DFT results

Q: What does r2SCAN+rVV10 give for the reaction O-H* + O-Zr(NEt2)3* → (O)2Zr(NEt2)2* + HNEt2 (later ligand exchange; following O-H* + Zr(NEt2)4 → O-Zr(NEt2)3* + HNEt2; the grafted Zr is bonded to two O of the surface) on hydroxylated m-ZrO2(-111) surface with 4.5 nm⁻² of bridging OH (1.33 nm² cell) (remark: this method missed its lab check on barriers)?
A: The activation energy is 1.08 eV and the Ea,rev (from adsorbed products) is 0.35 eV.

Task: estimate the transition-state theory on r2SCAN+rVV10 result for the reaction O-H* + InMe3 → O-InMe2* + CH4 (first ligand exchange) on α-quartz SiO2(10-10) with 7.6 vicinal silanol groups per nm² (1.31 nm² cell) (remark: this method missed its lab check on barriers).
Answer: lg(k/s⁻¹), adsorbed state → TS, at 400 °C 10.2

Task: estimate the r2SCAN result for F bound to a monovacancy in Os [P6_3/mmc] (F next to 3 Os).
Answer: minimum F-Os distance 2.15 Å and distance from F to the nearest ideal Os lattice site (vacant) 0.80 Å

Task: estimate the r2SCAN result for a Ga atom (bonded to 4 O; 2.69 Å from the defect) at interstitial H (charge -1; as H on metal; nearest metals Ga at 1.5 Å, Ga at 2.5 Å, Ga at 2.7 Å, In at 2.9 Å and In at 3.2 Å) in amorphous InGaZnO_x (In/Ga/Zn molar ratio 2/3/1) (remark: such values missed their lab check; a learned potential made the glass; usually not the lowest form at this charge).
Answer: ⁷¹Ga quadrupolar coupling constant C_Q 8.7 MHz and electric field gradient asymmetry parameter 0.65

Task: estimate the RPBE on r2SCAN geometries result for a lattice P atom given an initial recoil energy in GaP [F-43m] (bonded to 4 Ga, 144-atom cell at 0 K, kicked along [0.32 -0.48 1], 26° from pointing at a bonded neighbour, on a line that passes 1.0 Å from the Ga atom 2.1 Å ahead, one trajectory after a recoil of 39.1 eV) (remark: not checked against measurements; may be off, as a trajectory didn't conserve energy well).
Answer: max. PE over trajectory frames (perfect lattice taken as zero) 25.19 eV

Q: What does DD-PBE0 on HSE06 geometries give for the Ti–vacancy complex (TiMg–VMg) in MgO (charge -2, spin 1, about C2v symmetry)?
A: The net unpaired spin on all magnesium atoms combined is 0.06 electrons, the net unpaired spin on all oxygen atoms combined is 0.24 electrons and the net unpaired spin on all titanium atoms combined is 1.69 electrons.

Task: estimate the RPBE at r2SCAN's lattice result for the N–vacancy complex (NP–VP) in InP (charge -1, C1 symmetry).
Answer: mean bond length d_N–In from the defect N to its 4 nearest In atoms (64-atom host supercell, 1×1×1 k-mesh) 2.257 Å

Q: What does r2SCAN+rVV10 give for a substrate-free HfO2 film 6 cation layers thick, cut parallel to the (001) plane of the tetragonal P42/nmc crystal (indexed on a 3.6 × 3.6 × 5.2 Å cell, with 2 H2O taken up on each face per 25 Å² cell) (remark: not checked against measurements; the film left that phase as it relaxed, and what it became depends on the search)?
A: The effective coordination number in cation layer 1 from the surface, averaged over both faces is 6.6, the effective coordination number in cation layer 2 from the surface, averaged over both faces is 6.6 and the effective coordination number in cation layer 3 from the surface, averaged over both faces is 6.6.

Task: estimate the ωB97M-V//ωB97X-D3(BJ) result for the gas-phase dissociative ionization e⁻ + PdMe2(PMe3) → PdMe(PMe3) + CH3⁺ + 2 e⁻ (remark: not checked against measurements).
Answer: Eth (thermochemical, 0 K) 11.63 eV

Task: estimate the optB88-vdW//rev-vdW-DF2 result for the reaction 5 Ti(N(CH3)2)2Cl2(g) + 22 SiHCl3(g) → Ti5Si3(s) + 19 SiCl4(g) + 10 CH3NCH2(g) + 16 H2(g) (remark: this method missed its lab check, putting depositions too far uphill).
Answer: reaction energy without zero-point or thermal corrections 18.53 eV, reaction Gibbs energy at 200 °C with all gaseous species at partial pressures of 1 bar 7.31 eV, reaction Gibbs energy at 300 °C with all gaseous species at partial pressures of 1 bar 5.43 eV and reaction Gibbs energy at 400 °C with all gaseous species at partial pressures of 1 bar 3.54 eV

Q: What does B3LYP-D4/C-PCM give for the Sc2O3 model cluster Sc(OH)2(H2O)-OSc(OH)2(H2O) at the first transition state of its scandium–oxygen bond cleavage by HCl in aqueous medium (3 further explicit waters, etchant at 1 mol/L, its parts already together, a path on which the metal first binds the new group; at this point: Sc-Cl forms)?
A: The modulus of the imaginary frequency ωi is 86 1/cm and the bond-forming Sc–Cl distance is 3.214 Å.

Task: estimate the r2SCAN result for a Zn atom (bonded to 5 O; 3.10 Å from the defect) at an O vacancy with one H 2.7 Å away (charge -1; as H on metal; the missing O was bonded to 3 In and 1 Zn; the metals nearest to the vacant site are In at 1.5 Å, In at 2.1 Å, Zn at 2.2 Å, In at 2.4 Å and In at 3.7 Å) in amorphous In-Zn oxide (In:Zn = 2:1) (remark: not checked against measurements; a learned potential made the glass; it may ionize in a larger cell; metals trap two of the electrons, and in HSE06 such forms are almost never as stable as charge +1; without the cell's charged background, about 0.2 eV higher per unit of positive charge; with the core hole its sign may differ).
Answer: initial-state chemical shift of the Zn 1s binding energy from its mean in the defect-free film -0.02 eV and initial-state Zn 1s core-level binding energy shift relative to the same atom in the defect-free structure -0.03 eV